TiVO4 (space group Pnc2), neutral V vacancy, 24-atom cell; HSE06 hybrid DFT; near-Fermi-level density of states (DOS, window half-width ≈ 0.4 eV): 0.002 states/eV per atom; net magnetic moment of the simulation cell (spin only): 1 μ_B; maximum local spin moment: 0.469 μ_B
monoclinic LiP (lithium monophosphide) (space group P21/c, #14), (010) slab, 4.9 Å thick film; HLE17; E_vac − E_VBM: 5.03 eV